Relaxed structures from a DFT study of Be on Ga's site at the perfect basal screw dislocation in GaN (P63mc)

They can include metastable forms and reference structures, such as a clean host or a free molecule. Learned potentials proposed many of the starting structures, and made any amorphous part.

The defect in the perfect supercell (BeGa287N288, charge -1), relaxed in r2SCAN:
576
Lattice="16.5425 -15.5511 0 16.5425 15.5511 0 0 0 12.7345" pbc="T T T"
N 18.381 -13.714 0.003
Ga 14.712 -12.971 0.003
N 14.702 -11.013 0.003
N 20.214 -11.03 0.003
Ga 12.869 -10.375 0.003
Ga 18.381 -10.387 0.003
N 12.865 -8.419 0.003
N 18.381 -8.425 0.003
N 23.898 -8.42 0.003
Ga 9.187 -7.778 0.003
Ga 14.706 -7.789 0.003
Ga 20.218 -7.789 0.003
N 9.186 -5.825 0.003
N 14.703 -5.831 0.003
N 20.22 -5.831 0.003
N 25.736 -5.826 0.003
Ga 7.346 -5.182 0.003
Ga 12.865 -5.191 0.003
Ga 18.381 -5.195 0.003
Ga 23.897 -5.191 0.003
N 7.347 -3.232 0.003
N 12.865 -3.236 0.003
N 18.381 -3.239 0.003
N 23.898 -3.236 0.003
N 29.414 -3.233 0.003
Ga 9.182 -2.594 0.003
Ga 14.703 -2.599 0.003
Ga 20.22 -2.601 0.003
Ga 25.738 -2.596 0.003
Ga 3.642 -2.536 0.004
N 3.563 -0.601 0.004
N 9.182 -0.641 0.003
N 14.703 -0.645 0.003
N 20.219 -0.646 0.003
N 25.735 -0.643 0.003
N 31.249 -0.641 0.004
Be 1.84 0.003 0.005
Ga 7.335 -0.004 0.003
Ga 12.863 -0.006 0.003
Ga 18.381 -0.008 0.003
Ga 23.898 -0.006 0.003
Ga 29.424 -0.003 0.003
N 12.867 1.948 0.003
N 18.381 1.946 0.003
N 23.895 1.948 0.003
N 7.352 1.95 0.003
N 29.408 1.951 0.003
Ga 3.633 2.54 0.003
Ga 9.185 2.586 0.003
Ga 14.704 2.587 0.003
Ga 20.219 2.586 0.003
Ga 25.735 2.587 0.003
N 9.192 4.541 0.003
N 14.706 4.539 0.003
N 20.219 4.538 0.003
N 25.731 4.541 0.003
Ga 7.351 5.175 0.003
Ga 12.868 5.181 0.003
Ga 18.381 5.18 0.003
Ga 23.894 5.181 0.003
N 12.87 7.134 0.003
N 18.381 7.129 0.003
N 23.892 7.134 0.003
Ga 9.192 7.77 0.003
Ga 14.709 7.778 0.003
Ga 20.217 7.774 0.003
N 14.711 9.729 0.003
N 20.217 9.72 0.003
Ga 12.874 10.368 0.003
Ga 18.381 10.371 0.003
N 18.38 12.3 0.003
Ga 14.714 12.964 0.003
N 0.977 -0.6 1.5
N 15.625 -13.602 1.593
Ga 17.484 -13.011 1.558
N 11.946 -11.01 1.595
N 17.465 -11.031 1.591
Ga 15.632 -10.388 1.593
Ga 21.132 -10.388 1.589
N 10.107 -8.418 1.595
N 15.624 -8.426 1.595
N 21.139 -8.426 1.594
Ga 11.946 -7.782 1.595
Ga 17.462 -7.79 1.594
Ga 22.975 -7.786 1.595
N 6.428 -5.823 1.594
N 11.944 -5.827 1.595
N 17.461 -5.832 1.595
N 22.978 -5.829 1.595
Ga 10.105 -5.187 1.595
Ga 15.623 -5.194 1.595
Ga 21.139 -5.194 1.595
Ga 26.657 -5.187 1.595
N 4.585 -3.225 1.587
N 10.106 -3.234 1.595
N 15.623 -3.238 1.595
N 21.139 -3.238 1.595
N 26.656 -3.234 1.595
Ga 6.417 -2.587 1.591
Ga 11.943 -2.597 1.595
Ga 17.461 -2.601 1.595
Ga 22.979 -2.599 1.595
Ga 28.497 -2.593 1.594
N 6.41 -0.637 1.59
N 11.943 -0.643 1.595
N 17.461 -0.646 1.595
N 22.977 -0.645 1.595
N 28.493 -0.641 1.594
Ga 4.541 -0.008 1.561
Ga 10.102 -0.004 1.594
Ga 15.622 -0.007 1.595
Ga 21.139 -0.007 1.595
Ga 26.659 -0.004 1.595
Ga 32.226 -0.008 1.569
N 4.593 1.949 1.595
N 10.109 1.95 1.595
N 15.624 1.947 1.595
N 21.138 1.947 1.595
N 26.652 1.95 1.595
Ga 6.421 2.582 1.592
Ga 11.946 2.587 1.595
Ga 17.462 2.586 1.595
Ga 22.977 2.587 1.595
Ga 28.494 2.586 1.595
N 6.434 4.539 1.595
N 11.949 4.541 1.595
N 17.462 4.538 1.595
N 22.975 4.54 1.595
Ga 10.11 5.179 1.595
Ga 15.624 5.18 1.595
Ga 21.137 5.18 1.595
Ga 26.652 5.179 1.595
N 10.113 7.133 1.595
N 15.625 7.131 1.595
N 21.136 7.131 1.595
Ga 11.951 7.774 1.595
Ga 17.463 7.774 1.595
Ga 22.971 7.776 1.595
N 11.952 9.726 1.595
N 17.463 9.72 1.595
Ga 15.635 10.379 1.593
Ga 21.13 10.378 1.589
N 15.638 12.327 1.592
Ga 17.48 13.016 1.568
Ga 1.833 -0.008 3.13
N 18.382 -13.602 3.186
Ga 14.715 -12.97 3.18
N 14.705 -11.012 3.187
N 20.22 -11.013 3.188
Ga 12.87 -10.375 3.186
Ga 18.378 -10.388 3.18
N 12.865 -8.419 3.187
N 18.38 -8.426 3.186
N 23.897 -8.419 3.187
Ga 9.187 -7.778 3.186
Ga 14.705 -7.787 3.185
Ga 20.218 -7.79 3.185
N 9.186 -5.825 3.186
N 14.703 -5.83 3.186
N 20.22 -5.832 3.186
N 25.736 -5.826 3.187
Ga 7.346 -5.183 3.185
Ga 12.865 -5.19 3.186
Ga 18.381 -5.194 3.186
Ga 23.898 -5.19 3.186
N 7.346 -3.231 3.184
N 12.864 -3.236 3.187
N 18.381 -3.239 3.187
N 23.898 -3.236 3.187
N 29.417 -3.231 3.185
Ga 3.672 -2.587 3.183
Ga 9.182 -2.593 3.185
Ga 14.703 -2.599 3.187
Ga 20.22 -2.6 3.187
Ga 25.738 -2.596 3.187
N 3.676 -0.641 3.188
N 9.181 -0.641 3.185
N 14.703 -0.645 3.187
N 20.219 -0.646 3.187
N 25.736 -0.642 3.187
N 31.266 -0.636 3.173
Ga 7.334 -0.004 3.178
Ga 12.863 -0.005 3.186
Ga 18.381 -0.007 3.187
Ga 23.899 -0.005 3.187
Ga 29.429 -0.004 3.179
N 12.867 1.948 3.187
N 18.381 1.946 3.187
N 23.895 1.948 3.187
N 7.351 1.95 3.185
N 29.412 1.951 3.186
Ga 3.673 2.579 3.182
Ga 9.186 2.586 3.186
Ga 14.704 2.587 3.187
Ga 20.219 2.586 3.187
Ga 25.735 2.587 3.187
N 9.192 4.541 3.187
N 14.706 4.54 3.187
N 20.218 4.539 3.187
N 25.731 4.541 3.187
Ga 7.351 5.176 3.185
Ga 12.868 5.181 3.187
Ga 18.381 5.181 3.187
Ga 23.894 5.181 3.186
N 12.87 7.134 3.187
N 18.381 7.131 3.187
N 23.892 7.134 3.186
Ga 9.192 7.771 3.186
Ga 14.709 7.777 3.185
Ga 20.217 7.778 3.185
N 14.71 9.729 3.184
N 20.217 9.729 3.185
Ga 12.874 10.369 3.185
Ga 18.378 10.379 3.18
N 18.377 12.327 3.177
Ga 14.718 12.965 3.179
N 15.624 -13.601 4.779
Ga 17.466 -12.971 4.771
N 11.947 -11.01 4.778
N 17.462 -11.012 4.779
Ga 15.625 -10.378 4.777
Ga 21.136 -10.377 4.777
N 10.107 -8.418 4.778
N 15.623 -8.421 4.779
N 21.14 -8.42 4.779
Ga 11.946 -7.781 4.778
Ga 17.463 -7.788 4.777
Ga 22.977 -7.783 4.778
N 6.431 -5.825 4.778
N 11.944 -5.827 4.778
N 17.461 -5.831 4.778
N 22.978 -5.828 4.779
Ga 10.105 -5.187 4.778
Ga 15.623 -5.193 4.778
Ga 21.139 -5.193 4.778
Ga 26.657 -5.186 4.778
N 4.592 -3.233 4.778
N 10.105 -3.233 4.777
N 15.623 -3.238 4.779
N 21.14 -3.238 4.779
N 26.658 -3.233 4.778
Ga 6.427 -2.591 4.777
Ga 11.943 -2.597 4.778
Ga 17.461 -2.6 4.779
Ga 22.979 -2.598 4.779
Ga 28.5 -2.592 4.777
N 0.928 -0.635 4.764
N 6.43 -0.64 4.779
N 11.943 -0.643 4.778
N 17.461 -0.646 4.779
N 22.978 -0.644 4.779
N 28.5 -0.64 4.775
Ga 4.586 -0.003 4.772
Ga 10.102 -0.004 4.776
Ga 15.622 -0.007 4.779
Ga 21.139 -0.007 4.779
Ga 26.662 -0.004 4.777
Ga 32.177 -0.004 4.771
N 10.109 1.95 4.778
N 15.624 1.947 4.779
N 21.138 1.947 4.779
N 26.654 1.95 4.778
N 4.596 1.951 4.779
Ga 6.43 2.586 4.777
Ga 11.946 2.588 4.778
Ga 17.462 2.587 4.779
Ga 22.977 2.587 4.779
Ga 28.496 2.586 4.777
N 6.435 4.541 4.779
N 11.949 4.541 4.779
N 17.462 4.539 4.779
N 22.975 4.541 4.779
Ga 10.11 5.179 4.778
Ga 15.625 5.182 4.778
Ga 21.137 5.182 4.778
Ga 26.653 5.179 4.778
N 10.113 7.134 4.778
N 15.626 7.134 4.778
N 21.136 7.134 4.778
Ga 11.951 7.774 4.778
Ga 17.464 7.778 4.777
Ga 22.973 7.775 4.778
N 11.952 9.727 4.778
N 17.465 9.729 4.777
Ga 15.628 10.371 4.777
Ga 21.133 10.369 4.777
N 15.627 12.321 4.778
Ga 17.467 12.967 4.77
N 18.38 -13.6 6.37
Ga 14.71 -12.966 6.37
N 14.704 -11.01 6.37
N 20.22 -11.01 6.37
Ga 12.868 -10.374 6.37
Ga 18.38 -10.379 6.37
N 12.865 -8.419 6.37
N 18.381 -8.421 6.37
N 23.898 -8.418 6.37
Ga 9.188 -7.779 6.37
Ga 14.704 -7.784 6.37
Ga 20.219 -7.785 6.37
N 9.187 -5.825 6.37
N 14.703 -5.828 6.37
N 20.22 -5.829 6.37
N 25.737 -5.825 6.37
Ga 7.347 -5.184 6.37
Ga 12.864 -5.19 6.37
Ga 18.381 -5.194 6.37
Ga 23.898 -5.189 6.37
N 7.349 -3.233 6.37
N 12.864 -3.235 6.37
N 18.381 -3.238 6.37
N 23.899 -3.235 6.37
N 29.414 -3.232 6.371
Ga 3.674 -2.589 6.371
Ga 9.185 -2.594 6.37
Ga 14.702 -2.599 6.37
Ga 20.22 -2.6 6.37
Ga 25.739 -2.595 6.37
N 3.677 -0.639 6.37
N 9.188 -0.641 6.37
N 14.702 -0.645 6.37
N 20.219 -0.646 6.37
N 25.739 -0.642 6.37
N 31.256 -0.638 6.37
Ga 1.837 -0.004 6.37
Ga 7.345 -0.003 6.37
Ga 12.862 -0.005 6.37
Ga 18.381 -0.007 6.37
Ga 23.9 -0.005 6.37
Ga 29.42 -0.003 6.37
N 12.866 1.948 6.37
N 18.381 1.947 6.37
N 23.896 1.948 6.37
N 7.353 1.951 6.37
N 29.41 1.951 6.37
Ga 3.674 2.584 6.37
Ga 9.188 2.587 6.37
Ga 14.704 2.587 6.37
Ga 20.219 2.587 6.37
Ga 25.736 2.587 6.37
N 9.193 4.542 6.37
N 14.706 4.541 6.37
N 20.218 4.54 6.37
N 25.732 4.541 6.37
Ga 7.352 5.178 6.37
Ga 12.868 5.181 6.37
Ga 18.38 5.182 6.37
Ga 23.894 5.18 6.37
N 12.87 7.134 6.37
N 18.38 7.134 6.37
N 23.892 7.133 6.37
Ga 9.193 7.771 6.37
Ga 14.708 7.776 6.371
Ga 20.217 7.776 6.37
N 14.709 9.727 6.371
N 20.218 9.727 6.371
Ga 12.872 10.368 6.37
Ga 18.38 10.373 6.37
N 18.379 12.323 6.37
Ga 14.713 12.961 6.371
N 15.624 -13.601 7.962
Ga 17.466 -12.971 7.969
N 11.947 -11.01 7.963
N 17.462 -11.012 7.962
Ga 15.625 -10.378 7.963
Ga 21.136 -10.377 7.964
N 10.107 -8.418 7.963
N 15.623 -8.421 7.962
N 21.14 -8.42 7.962
Ga 11.946 -7.781 7.963
Ga 17.463 -7.788 7.964
Ga 22.977 -7.783 7.963
N 6.431 -5.825 7.963
N 11.944 -5.827 7.963
N 17.461 -5.831 7.963
N 22.978 -5.827 7.962
Ga 10.105 -5.187 7.963
Ga 15.623 -5.193 7.963
Ga 21.139 -5.193 7.963
Ga 26.657 -5.186 7.963
N 4.592 -3.233 7.963
N 10.105 -3.233 7.963
N 15.623 -3.238 7.962
N 21.14 -3.238 7.962
N 26.658 -3.233 7.963
Ga 6.427 -2.591 7.963
Ga 11.943 -2.597 7.963
Ga 17.461 -2.6 7.962
Ga 22.979 -2.598 7.962
Ga 28.499 -2.592 7.964
N 0.928 -0.635 7.976
N 6.43 -0.64 7.962
N 11.943 -0.643 7.963
N 17.461 -0.646 7.962
N 22.978 -0.644 7.962
N 28.499 -0.64 7.965
Ga 4.586 -0.003 7.969
Ga 10.101 -0.004 7.965
Ga 15.622 -0.006 7.962
Ga 21.14 -0.007 7.962
Ga 26.661 -0.004 7.963
Ga 32.178 -0.004 7.97
N 10.109 1.95 7.963
N 15.624 1.947 7.962
N 21.138 1.947 7.962
N 26.654 1.95 7.962
N 4.596 1.952 7.961
Ga 6.43 2.586 7.963
Ga 11.946 2.587 7.963
Ga 17.462 2.587 7.962
Ga 22.977 2.587 7.962
Ga 28.495 2.586 7.964
N 6.435 4.541 7.962
N 11.949 4.541 7.962
N 17.462 4.539 7.962
N 22.975 4.541 7.962
Ga 10.11 5.179 7.963
Ga 15.625 5.182 7.963
Ga 21.137 5.182 7.963
Ga 26.652 5.179 7.963
N 10.113 7.134 7.962
N 15.626 7.134 7.963
N 21.136 7.134 7.963
Ga 11.951 7.774 7.963
Ga 17.464 7.778 7.963
Ga 22.973 7.775 7.963
N 11.952 9.727 7.963
N 17.465 9.729 7.964
Ga 15.628 10.372 7.964
Ga 21.133 10.369 7.964
N 15.627 12.321 7.964
Ga 17.467 12.968 7.971
N 18.382 -13.601 9.554
Ga 14.714 -12.97 9.561
N 14.704 -11.012 9.554
N 20.221 -11.013 9.553
Ga 12.869 -10.375 9.555
Ga 18.378 -10.389 9.562
N 12.865 -8.419 9.554
N 18.38 -8.427 9.555
N 23.897 -8.419 9.554
Ga 9.187 -7.778 9.554
Ga 14.706 -7.787 9.556
Ga 20.218 -7.79 9.556
N 9.186 -5.825 9.555
N 14.703 -5.83 9.555
N 20.22 -5.832 9.554
N 25.736 -5.826 9.554
Ga 7.346 -5.183 9.556
Ga 12.865 -5.191 9.554
Ga 18.381 -5.194 9.554
Ga 23.898 -5.19 9.555
N 7.346 -3.231 9.557
N 12.864 -3.236 9.554
N 18.381 -3.239 9.554
N 23.898 -3.236 9.554
N 29.417 -3.231 9.555
Ga 3.672 -2.586 9.558
Ga 9.182 -2.593 9.556
Ga 14.703 -2.599 9.554
Ga 20.22 -2.6 9.554
Ga 25.738 -2.596 9.554
N 3.677 -0.64 9.553
N 9.181 -0.641 9.556
N 14.703 -0.645 9.554
N 20.219 -0.646 9.554
N 25.736 -0.642 9.554
N 31.266 -0.636 9.568
Ga 1.834 -0.008 9.613
Ga 7.333 -0.004 9.563
Ga 12.863 -0.005 9.555
Ga 18.381 -0.007 9.554
Ga 23.899 -0.005 9.554
Ga 29.429 -0.004 9.56
N 12.867 1.948 9.554
N 18.381 1.946 9.554
N 23.895 1.948 9.554
N 7.351 1.951 9.556
N 29.411 1.951 9.555
Ga 3.673 2.579 9.558
Ga 9.186 2.586 9.555
Ga 14.704 2.587 9.554
Ga 20.219 2.586 9.554
Ga 25.735 2.587 9.554
N 9.192 4.541 9.554
N 14.706 4.54 9.554
N 20.218 4.539 9.554
N 25.731 4.541 9.554
Ga 7.351 5.176 9.556
Ga 12.868 5.181 9.554
Ga 18.381 5.181 9.554
Ga 23.894 5.181 9.554
N 12.87 7.134 9.554
N 18.381 7.131 9.554
N 23.892 7.134 9.555
Ga 9.192 7.771 9.554
Ga 14.708 7.777 9.556
Ga 20.217 7.779 9.556
N 14.71 9.728 9.556
N 20.217 9.729 9.557
Ga 12.874 10.369 9.555
Ga 18.378 10.38 9.561
N 18.377 12.328 9.564
Ga 14.719 12.966 9.562
N 15.624 -13.601 11.147
N 11.946 -11.01 11.146
Ga 15.632 -10.388 11.148
N 10.107 -8.418 11.146
N 15.624 -8.426 11.146
N 21.139 -8.426 11.147
Ga 11.946 -7.782 11.146
Ga 17.462 -7.789 11.147
Ga 22.975 -7.786 11.146
N 6.427 -5.823 11.147
N 11.944 -5.827 11.146
N 17.461 -5.831 11.146
N 22.978 -5.829 11.146
Ga 10.105 -5.187 11.146
Ga 15.623 -5.194 11.146
Ga 21.139 -5.194 11.146
Ga 26.657 -5.187 11.146
N 10.106 -3.234 11.146
N 15.623 -3.238 11.146
N 21.14 -3.238 11.146
N 26.657 -3.234 11.146
Ga 6.418 -2.587 11.15
Ga 11.943 -2.597 11.146
Ga 17.461 -2.601 11.146
Ga 22.979 -2.599 11.146
Ga 28.498 -2.592 11.147
N 11.943 -0.643 11.146
N 17.461 -0.646 11.146
N 22.977 -0.645 11.146
N 28.494 -0.641 11.146
Ga 10.102 -0.004 11.147
Ga 15.622 -0.007 11.146
Ga 21.139 -0.007 11.146
Ga 26.659 -0.004 11.146
N 4.593 1.949 11.146
N 10.109 1.95 11.146
N 15.624 1.946 11.146
N 21.138 1.947 11.146
N 26.652 1.95 11.146
Ga 6.421 2.582 11.149
Ga 11.946 2.587 11.146
Ga 17.462 2.586 11.146
Ga 22.977 2.587 11.146
Ga 28.494 2.586 11.146
N 6.434 4.539 11.146
N 11.949 4.541 11.146
N 17.462 4.538 11.145
N 22.975 4.54 11.146
Ga 10.11 5.179 11.146
Ga 15.624 5.181 11.146
Ga 21.137 5.18 11.146
Ga 26.652 5.179 11.146
N 10.113 7.133 11.146
N 15.625 7.131 11.146
N 21.136 7.131 11.145
Ga 11.951 7.774 11.146
Ga 17.463 7.775 11.146
Ga 22.971 7.777 11.146
N 11.952 9.726 11.146
N 17.463 9.721 11.146
Ga 15.634 10.38 11.148
N 15.637 12.327 11.149
Ga 17.485 -13.012 11.183
N 17.465 -11.031 11.151
Ga 21.132 -10.388 11.152
N 4.584 -3.224 11.155
N 0.978 -0.599 11.243
N 6.41 -0.637 11.152
Ga 4.54 -0.009 11.182
Ga 32.226 -0.007 11.173
Ga 21.129 10.379 11.152
Ga 17.48 13.017 11.173
